Computed values

compound & case & method & remark & result \\
\hline
SiO2 on Si(001) & Si atom (bonded to 3 O at 1.64 to 1.69 Å and 1 S at 2.00 Å; bonded to the added S; 3.1 Å into the amorphous SiO2 from the interface) at a Si dangling bond (backed by three O) with added S (charge -1; 2.9 Å into the amorphous SiO2 from the interface) in a stack & PBEsol ΔSCF on HSE06 geometries & atoms' shifts narrowly missed their lab check; one small model of the interface; the frozen core made Si's shifts 12% too large in test molecules; includes this model's interface dipole & silicon 2p core-electron binding energy relative to its average inside the Si with the defect absent 1.62 eV; Si 2p initial-state shift with respect to the average binding energy in the interior of the silicon without the defect -0.16 eV; final-state contribution to the Si 2p core-level shift relative to the mean line inside defect-free Si 1.78 eV \\
Si$_{0.5}$Ge$_{0.5}$ biaxially strained to match the underlying Si(001) substrate & Si atom (bonded to 1 Si at 2.37 Å and 2 Ge at 2.40 to 2.57 Å; 1.9 Å from the defect's centre; 3.5 Å into the Si0.5Ge0.5 from the interface) at a Ge vacancy (charge -1; spin moment 1 μB; 2.1 Å into the Si0.5Ge0.5 from the interface) in a stack & HSE06 ΔSCF & atoms' shifts narrowly missed their lab check; one small model of the interface; the mean of any spin-split line; the frozen core made Si's shifts 12% too large in test molecules & Si 2p CLS vs. the mean BE in the defect-free Si$_{0.5}$Ge$_{0.5}$ interior -0.02 eV \\